DFT results

[GGA-PBEsol] CdIn (Cmmm), (010) surface, 4.7 Å film (remark: doubtful: it includes the strain energy of another functional's geometry): surface energy γ = 0.59 J/m2
[PBE+D3(BJ)] Al2As2In3P3 (Cm) (remark: doubtful: it includes the strain energy of another functional's geometry): formation energy per atom = -0.31 eV per atom
[HSE06@PBE] S3SeSn2 (C2/m), 2D form, 2L: electron affinity χ = 4.90 eV
[GGA-PBE] Y2GeSiO7 (Cm): formation energy per atom = -2.92 eV per atom